Calculated properties

When the gas-phase dissociative ionization e⁻ + RuH2(PF3)2 → RuH(PF3)2 + H⁺ + 2 e⁻ is calculated with B2GP-PLYP-D3(BJ)//ωB97X-D3(BJ) (remark: not checked against measurements), the thermodynamic threshold energy at 0 K is 16.46 eV.
We ran ωB97M-V//ωB97X-D3(BJ) on the dissociation of gas-phase YCl3(PH3) on electron capture into neutral Cl and a loose fragment complex of overall formula YCl2(PH3)⁻ (remark: not checked against measurements; a ground state's spin is unsure) and found that its thermodynamic threshold energy at 0 K is 4.49 eV.
When Br atom elimination from SiClBr upon gas-phase electron capture to leave the SiCl⁻ anion is calculated with ωB97M-V//ωB97X-D3(BJ) (remark: not checked against measurements), the thermodynamic threshold energy at 0 K is 2.64 eV.
When the dissociative (e,2e) ionization of gas-phase B(CF3) to CF3⁺ and neutral B is calculated with ωB97M-V//ωB97X-D3(BJ) (remark: not checked against measurements), the thermodynamic threshold energy at 0 K is 12.37 eV.
We ran B2GP-PLYP-D3(BJ)//ωB97X-D3(BJ) on gas-phase negative ion formation via e⁻ + GaF3(CO) → GaF2(CO) + F⁻ (remark: not checked against measurements) and found that its thermodynamic threshold energy at 0 K is 2.10 eV.
We ran ωB97M-V//ωB97X-D3(BJ) on the gas-phase dissociative electron attachment e⁻ + SiMe2(OSiMe3)2 → SiMe2(OSiMe3) + OSiMe3⁻ (parent molecule: octamethyltrisiloxane) (remark: not checked against measurements) and found that its thermodynamic threshold energy at 0 K is 3.23 eV.
When I atom elimination from BBrI2 upon gas-phase electron capture to leave the BBrI⁻ anion is calculated with ωB97M-V//ωB97X-D3(BJ) (remark: not checked against measurements), the thermodynamic threshold energy at 0 K is 1.52 eV.
When the gas-phase dissociative ionization e⁻ + Mo(PhEt)(CO)2 → Mo(CO)2⁺ + PhEt + 2 e⁻ (PhEt: ethylbenzene) is calculated with B2GP-PLYP-D3(BJ)//ωB97X-D3(BJ) (remark: not checked against measurements), the thermodynamic threshold energy at 0 K is 10.55 eV.
When the gas-phase ion-pair formation e⁻ + InMe(NCO) → In(NCO)⁻ + CH3⁺ + e⁻ is calculated with PBE0-D3(BJ)//ωB97X-D3(BJ) (remark: not checked against measurements), the thermodynamic threshold energy at 0 K is 10.00 eV.
We ran B2GP-PLYP-D3(BJ)//ωB97X-D3(BJ) on the gas-phase ion-pair formation e⁻ + MoCp(NH2)2 → MoCp(NH2)⁺ + NH2⁻ + e⁻ (remark: not checked against measurements; a ground state's spin is unsure) and found that its thermodynamic threshold energy at 0 K is 8.47 eV.
We ran r2SCAN-D4//ωB97X-D3(BJ) on the gas-phase dissociative ionization e⁻ + AlH(OMe) → Al(OMe)⁺ + H + 2 e⁻ (remark: not checked against measurements) and found that its thermodynamic threshold energy at 0 K is 10.16 eV.
When Cl-atom loss on electron ionization of gaseous TiCl(NH2)2 (products: Ti(NH2)2⁺ + Cl + 2 e⁻) is calculated with CCSD(T)//ωB97X-D3(BJ) (remark: not checked against measurements), the thermodynamic threshold energy at 0 K is 11.54 eV.